DFT results

| formula | symmetry | system | theory | result |
|---|---|---|---|---|
| Zn3CuO4 | Pm-3m | - | HSE06+D3(BJ) | ΔE_f -1.13 eV per atom |
| SiC | Cmmm | +6.75% shear strain between [010] and [100] | HSE06+D3(BJ) | E(ε) − E(0) 3.205 meV/atom; stress in shear 1.140 GPa |